Simulation summary

Task: estimate the transition-state theory with Eckart tunneling on r²SCAN-D4//ωB97X-D3(BJ) result for the gas-phase abstraction Co(EtCp)2 + OH → Co(cyclo[C(CHCH3)CHCHCHCH])(EtCp) + H2O (remark: not checked against measurements; overstated, as the saddle lies below the reactants).
Answer: base-10 logarithm of the limiting high-pressure rate constant k∞ in cm³ molecule⁻¹ s⁻¹ at 100 °C -9.3, base-10 logarithm of the limiting high-pressure rate constant k∞ in cm³ molecule⁻¹ s⁻¹ at 200 °C -9.2, base-10 logarithm of the limiting high-pressure rate constant k∞ in cm³ molecule⁻¹ s⁻¹ at 300 °C -9.2 and base-10 logarithm of the limiting high-pressure rate constant k∞ in cm³ molecule⁻¹ s⁻¹ at 400 °C -9.1

Task: estimate the transition-state theory with Eckart tunneling on r²SCAN-D4//ωB97X-D3(BJ) result for the reaction of PtF6 with HCl to form PtClF5 and HF in the gas phase (remark: the same calculation in ωB97M-V missed its lab check on rates; overstated, as the saddle lies below the reactants; strong spin-orbit coupling is left out).
Answer: base-10 logarithm of the limiting high-pressure rate constant k∞ in cm³ molecule⁻¹ s⁻¹ at 100 °C -17.4, base-10 logarithm of the limiting high-pressure rate constant k∞ in cm³ molecule⁻¹ s⁻¹ at 200 °C -16.0, base-10 logarithm of the limiting high-pressure rate constant k∞ in cm³ molecule⁻¹ s⁻¹ at 300 °C -15.0 and base-10 logarithm of the limiting high-pressure rate constant k∞ in cm³ molecule⁻¹ s⁻¹ at 400 °C -14.4

Task: estimate the transition-state theory with Eckart tunneling on PBE0-D3(BJ)//ωB97X-D3(BJ) result for the reaction of Ti(CH3)Cl3 with CH3OH to form Ti(CH3O)Cl3 and CH4 in the gas phase (remark: the same calculation in ωB97M-V missed its lab check on rates).
Answer: base-10 logarithm of the limiting high-pressure rate constant k∞ in cm³ molecule⁻¹ s⁻¹ at 100 °C -18.0, base-10 logarithm of the limiting high-pressure rate constant k∞ in cm³ molecule⁻¹ s⁻¹ at 200 °C -17.4, base-10 logarithm of the limiting high-pressure rate constant k∞ in cm³ molecule⁻¹ s⁻¹ at 300 °C -16.9 and base-10 logarithm of the limiting high-pressure rate constant k∞ in cm³ molecule⁻¹ s⁻¹ at 400 °C -16.5

Q: What does transition-state theory with Eckart tunneling on PBE0-D3(BJ)//ωB97X-D3(BJ) give for the gas-phase ligand exchange Sc(Me-amd)Cp2 + Si2H6 → ScHCp2 + CH3NC(CH3)N(CH3)SiH2SiH3 (Me-amd: N,N'-dimethylacetamidinate) (remark: not checked against measurements)?
A: The base-10 logarithm of the limiting high-pressure rate constant k∞ in cm³ molecule⁻¹ s⁻¹ at 100 °C is -28.8, the base-10 logarithm of the limiting high-pressure rate constant k∞ in cm³ molecule⁻¹ s⁻¹ at 200 °C is -24.5, the base-10 logarithm of the limiting high-pressure rate constant k∞ in cm³ molecule⁻¹ s⁻¹ at 300 °C is -22.1 and the base-10 logarithm of the limiting high-pressure rate constant k∞ in cm³ molecule⁻¹ s⁻¹ at 400 °C is -21.1.

Task: estimate the transition-state theory with Eckart tunneling on PBE0-D3(BJ)//ωB97X-D3(BJ) result for the reaction of Ti(CH3O)F3 with CH3OH to form Ti(CH3O)2F2 and HF in the gas phase (remark: the same calculation in ωB97M-V missed its lab check on rates).
Answer: base-10 logarithm of the limiting high-pressure rate constant k∞ in cm³ molecule⁻¹ s⁻¹ at 100 °C -17.2, base-10 logarithm of the limiting high-pressure rate constant k∞ in cm³ molecule⁻¹ s⁻¹ at 200 °C -16.5, base-10 logarithm of the limiting high-pressure rate constant k∞ in cm³ molecule⁻¹ s⁻¹ at 300 °C -16.1 and base-10 logarithm of the limiting high-pressure rate constant k∞ in cm³ molecule⁻¹ s⁻¹ at 400 °C -15.8

Task: estimate the transition-state theory with Eckart tunneling on r²SCAN-D4//ωB97X-D3(BJ) result for the vapor-phase oxidative addition (OA) step IrCl3 + N2H4 → Ir(NH2)2Cl3 (remark: the same calculation in ωB97M-V missed its lab check on rates; needs a change of spin, so may be far slower; overstated, as the saddle lies below the reactants; may be far slower at low pressure; strong spin-orbit coupling is left out).
Answer: base-10 logarithm of the bimolecular rate constant in cm³ molecule⁻¹ s⁻¹ for the triplet path at 100 °C in the high-pressure limit -9.4, base-10 logarithm of the bimolecular rate constant in cm³ molecule⁻¹ s⁻¹ for the triplet path at 200 °C in the high-pressure limit -9.4, base-10 logarithm of the bimolecular rate constant in cm³ molecule⁻¹ s⁻¹ for the triplet path at 300 °C in the high-pressure limit -9.6 and base-10 logarithm of the bimolecular rate constant in cm³ molecule⁻¹ s⁻¹ for the triplet path at 400 °C in the high-pressure limit -10.1

Q: What does transition-state theory with Eckart tunneling on r²SCAN-D4//ωB97X-D3(BJ) give for the gas-phase ligand exchange SnCl2 + Si(CH3)3(N(CH3)2) → Sn(N(CH3)2)Cl + SiCl(CH3)3 (remark: not checked against measurements)?
A: The base-10 logarithm of the limiting high-pressure rate constant k∞ in cm³ molecule⁻¹ s⁻¹ at 100 °C is -24.3, the base-10 logarithm of the limiting high-pressure rate constant k∞ in cm³ molecule⁻¹ s⁻¹ at 200 °C is -22.7, the base-10 logarithm of the limiting high-pressure rate constant k∞ in cm³ molecule⁻¹ s⁻¹ at 300 °C is -21.6 and the base-10 logarithm of the limiting high-pressure rate constant k∞ in cm³ molecule⁻¹ s⁻¹ at 400 °C is -20.8.

Task: estimate the transition-state theory with Eckart tunneling on r²SCAN-D4//ωB97X-D3(BJ) result for the gas-phase insertion Ti(N(CH3)2)2Cl2 + SiF2 → Ti(N(CH3)2)2(SiClF2)Cl (remark: the same calculation in ωB97M-V missed its lab check on rates; a lower saddle may exist; overstated, as the saddle lies below the reactants; may be far slower at low pressure).
Answer: base-10 logarithm of the limiting high-pressure rate constant k∞ in cm³ molecule⁻¹ s⁻¹ at 100 °C -11.0, base-10 logarithm of the limiting high-pressure rate constant k∞ in cm³ molecule⁻¹ s⁻¹ at 200 °C -11.9, base-10 logarithm of the limiting high-pressure rate constant k∞ in cm³ molecule⁻¹ s⁻¹ at 300 °C -12.5 and base-10 logarithm of the limiting high-pressure rate constant k∞ in cm³ molecule⁻¹ s⁻¹ at 400 °C -12.8